DFT results

AlSiCN (P3m1) was studied in DFT (r2SCAN), where its strain at the best match to GaN(0001) that keeps its symmetry equals 3.0 %, its smallest cell that fits GaN(0001) within 2% equals 105 Å², its strain at the best simple match to GaN(0001) that keeps its symmetry equals 2.99 % and its strain at the best simple match to GaN(0001) equals 3.0 %.
hexagonal perovskite Nb4Ba5O15 was studied in DFT (r2SCAN), where its strain at the best match to GaN(0001) that keeps its symmetry equals 5.1 %, its smallest cell that fits GaN(0001) within 2% equals 114 Å², its strain at the best simple match to GaN(0001) that keeps its symmetry equals 5.1 % and its strain at the best simple match to GaN(0001) equals 5.1 %.